First-principles data

Crystal & Case & Theory & Remark & Result \\
\hline
glassy HfAl2O5 & reaction Al-O + H2 → Al-H + H-O of one molecule with one Al-O bond, after reaction at one 1.8 Å bond chosen for a low-lying TS, a site with 4 O neighbors on the attacked Al and 3 Al on the leaving O, at 120° and 131° to the bond & r2SCAN+rVV10 & a learned potential made the glass; other bonds change too & distance from the attacked Al to the leaving O 3.12 Å; distance from the attacked Al to the molecule's attacking H 1.66 Å; distance from the molecule's attacking H to the transferred H 1.19 Å; distance from the leaving O to the transferred H 1.06 Å \\
glassy LaAlO3 & reaction Al-O + NH3 → Al-NH2 + H-O of one molecule with one Al-O bond, at one 1.81 Å bond picked as typical, with the attacked Al bonded to 4 O, and the leaving O to 2 Al and 2 La at angles of 94°, 97° and 158° to the bond, with the molecule beside it, before it reacts & r2SCAN+rVV10 & a learned potential made the glass; other bonds change too & distance from the attacked Al to the leaving O 1.80 Å; distance from the attacked Al to the molecule's N 3.10 Å; distance from the molecule's N to the transferred H 1.02 Å; distance from the leaving O to the transferred H 1.66 Å \\